{"compound": "clean copper (111) versus OH-terminated amorphous HfO₂ (6.7 OH/nm²)", "system": "initial uptake of (cyclopentadienyl)tris(dimethylamido)hafnium after the inhibitor 2,2,6,6-tetramethyl-3,5-heptanedione (enol) (100 Pa; a layer with a one-molecule gap in each cell wherever it stays), under 10 Pa of precursor", "method": "transition-state theory on r2SCAN+rVV10 (no better than guessing on published processes)", "remark": "this method missed its lab check on sticking probabilities; first steps on ideal surfaces, not a film's selectivity; one patch of a glass that a learned potential made; this approach missed its lab check on selectivity; uptake on Cu(111) may be too high", "log10 of the relative uptake rate on Cu(111) versus HfO₂ at 150 °C": 0.0}